DFT results

We ran r2SCAN on an In atom (bonded to 6 O; 3.62 Å from the defect) at an O vacancy (charge +2; the missing O was bonded to 2 Ga and 1 Zn; nearest metals Ga at 2.3 Å, Zn at 2.4 Å, Ga at 2.4 Å, Ga at 3.1 Å and In at 3.5 Å) in amorphous InGaZnO4 (remark: not checked against measurements; a learned potential made the glass; without the cell's charged background, about 0.2 eV higher per unit of positive charge; with the core hole its sign may differ) and found that its initial-state ΔBE(In 1s) vs. the In mean in the defect-free film is -0.18 eV and its initial-state In 1s core-level binding energy shift relative to the same atom in the defect-free structure is 0.00 eV.